Computed values

Compound & Symmetry & Case & experiment & Method & Remark & Result \\
\hline
AuGaS2 & R-3m & O substituting for S, 1 in 14 & - & HSE06 & - & calculated widest DOS gap near the Fermi level E$_{F}$ 1.651 eV; calculated highest occupied to lowest unoccupied eigenvalue gap 1.651 eV \\
Zn$_{6}$SSe$_{5}$ & Pmm2 & - & - & optB86b-vdW & - & calculated widest DOS gap near the Fermi level E$_{F}$ 1.280 eV; calculated highest occupied to lowest unoccupied eigenvalue gap 1.280 eV \\
chalcopyrite CuAlS$_{2}$ & I$\bar{4}$2d & Hf-on-Al substitution (HfAl), site fraction 1/10 & undoped CuAlS2 (chalcopyrite, I-42d): band gap = 3.5 eV (direct) & DD-r2SCANH & - & calculated widest DOS gap near the Fermi level E$_{F}$ 1.804 eV; calculated highest occupied to lowest unoccupied eigenvalue gap 1.576 eV; net spin magnetization integrated over the cell 1 Bohr magnetons; maximum site-projected spin moment 0.487 Bohr magnetons \\
Zn$_{3}$Al$_{2}$Te$_{6}$ & R3 & neutral Zn monovacancy (VZn), 33-atom simulation cell & - & DD-RSH-CAM & doubtful & calculated widest DOS gap near the Fermi level E$_{F}$ 1.399 eV \\
RbScHgF$_{6}$ & P312 & O-on-F substitution (OF), 2.78% O substitution & - & HSE06 & - & calculated widest DOS gap near the Fermi level E$_{F}$ 3.234 eV; calculated highest occupied to lowest unoccupied eigenvalue gap 3.234 eV; net spin magnetization integrated over the cell 1 Bohr magnetons; maximum site-projected spin moment 0.895 Bohr magnetons \\
KBH4 & P42/nmc & Sn substituting for B, 1 in 8 & - & r2SCAN+D3(BJ) & - & calculated widest DOS gap near the Fermi level E$_{F}$ 2.977 eV; calculated highest occupied to lowest unoccupied eigenvalue gap 0.585 eV \\
MgMnF4 & P21/c & Br substituting for F (next to 1 Mg and 2 Mn), 1 in 24 & - & DD-r2SCANH & - & calculated widest DOS gap near the Fermi level E$_{F}$ 8.261 eV; calculated highest occupied to lowest unoccupied eigenvalue gap 8.261 eV; net spin magnetization integrated over the cell 0.000 Bohr magnetons; maximum site-projected spin moment 4.545 Bohr magnetons \\
chalcopyrite CuGaS$_{2}$ & I$\bar{4}$2d & Ge-on-S substitution (GeS), site fraction 1/16 & undoped CuGaS2 (I-42d): band gap = 2.53 eV & DD-RSH-CAM & - & calculated widest DOS gap near the Fermi level E$_{F}$ 0.764 eV; calculated highest occupied to lowest unoccupied eigenvalue gap 0.000 eV \\